Computed values

Calculations on randomly placed Mg atoms on W sites in W (Im-3m) (3.0 per 100 lattice sites, atoms at rest, averaged over directions) with PBEsol + Kubo-Greenwood (remark: spin-orbit coupling, which is left out, would probably raise it) yield a ρ_0 of 20.2 μΩ-cm and a residual electrical resistivity normalized by defect concentration of 6.7 μΩ cm per % of sites. With PBEsol + Kubo-Greenwood, we obtain for random substitution of rhodium by antimony in cubic elemental rhodium (Rh) (Fm-3m, No. 225) (defect-to-lattice-site ratio 12.0:100, frozen ions, orientationally averaged) a ρ_0 of 47.0 μΩ-cm and a residual electrical resistivity normalized by defect concentration of 3.9 μΩ cm per % of sites.